DFT results

DFT-r2SCAN gives Na2Mg2RuH8 in Pbam an electron density of states mass of 2.5 m_e, an effective density of conduction states at 300 K of 1e+20 per cm³, a distance to the next conduction band of 0.00 eV, a hole mass of 5.1 m_e, a hole density of states mass of 5.3 m_e and an effective density of valence states at 300 K of 3.1e+20 per cm³.
r²SCAN+rVV10 gives NbSeI in R3m an electron density of states mass of 4.0 m_e, an effective density of conduction states at 300 K of 2e+20 per cm³, a distance to the next conduction band of its spin of 0.13 eV, a distance to the conduction bottom of the other spin of 0.16 eV, a hole mass of 13 m_e and a hole density of states mass of 12 m_e.
DFT-r2SCAN gives CsSmO2 in P6_3/mmc an electron density of states mass of 1.2 m_e, an effective density of conduction states at 300 K of 3.3e+19 per cm³, a distance to the next conduction band of 0.42 eV, a hole mass of 2.6 m_e, a hole density of states mass of 3.0 m_e and an effective density of valence states at 300 K of 1.3e+20 per cm³.
r²SCAN+U predicts that Fr2NaNiF6 in I4/mmm has an electron density of states mass of 7.8 m_e, an effective density of conduction states at 300 K of 5.4e+20 per cm³, a distance to the conduction bottom of the other spin of 1.53 eV, a hole mass of 11 m_e, a hole density of states mass of 7.1 m_e and an effective density of valence states at 300 K of 4.8e+20 per cm³.
DFT-r2SCAN gives InTiIrO6 in P4_2nm an electron density of states mass of 2.2 m_e, an effective density of conduction states at 300 K of 8.1e+19 per cm³, a distance to the next conduction band of its spin of 0.04 eV, a hole mass of 3.9 m_e, a hole density of states mass of 5.1 m_e and an effective density of valence states at 300 K of 2.9e+20 per cm³.
DFT-r2SCAN gives LaTiOsO6 in P312 an electron density of states mass of 14 m_e, an effective density of conduction states at 300 K of 1.4e+21 per cm³, a distance to the next conduction band of its spin of 0.09 eV, a hole mass of 15 m_e, a hole density of states mass of 14 m_e and an effective density of valence states at 300 K of 1.4e+21 per cm³.
DFT-r2SCAN predicts that Li3Nd2(BO3)3 in P21/c has an electron density of states mass of 6.5 m_e, an effective density of conduction states at 300 K of 4.1e+20 per cm³, a distance to the next conduction band of 0.00 eV, a hole mass of 2.2 m_e, a hole density of states mass of 5.2 m_e and an effective density of valence states at 300 K of 2.9e+20 per cm³.
DFT-r2SCAN predicts that Na3Sr2SbO6 in C2/m has an electron density of states mass of 0.41 m_e, an effective density of conduction states at 300 K of 6.5e+18 per cm³, a distance to the next conduction band of 3.66 eV, a hole mass of 4.1 m_e, a hole density of states mass of 7.8 m_e and an effective density of valence states at 300 K of 5.5e+20 per cm³.
r²SCAN+rVV10 gives C6H8NO3P in P2_1 an electron density of states mass of 2.7 m_e, an effective density of conduction states at 300 K of 1.1e+20 per cm³, a distance to the next conduction band of 0.30 eV, a hole mass of 3.8 m_e, a hole density of states mass of 6.2 m_e and an effective density of valence states at 300 K of 3.9e+20 per cm³.
DFT-r2SCAN gives K2ZrO3 (potassium metazirconate) in Pnma an electron density of states mass of 0.54 m_e, an effective density of conduction states at 300 K of 1e+19 per cm³, a distance to the next conduction band of 0.34 eV, a hole mass of 2.9 m_e, a hole density of states mass of 4.8 m_e and an effective density of valence states at 300 K of 2.7e+20 per cm³.
DFT-r2SCAN gives YbCl2 (ytterbium dichloride) in Pbca an electron density of states mass of 0.36 m_e, an effective density of conduction states at 300 K of 5.5e+18 per cm³, a distance to the next conduction band of 0.38 eV and a distance to the next valence band of 0.00 eV.
DFT-r2SCAN predicts that K2Mg3O4 in C2/c has an electron density of states mass of 0.41 m_e, an effective density of conduction states at 300 K of 6.6e+18 per cm³, a distance to the next conduction band of 2.54 eV, a hole mass of 5.8 m_e, a hole density of states mass of 12 m_e and an effective density of valence states at 300 K of 1e+21 per cm³.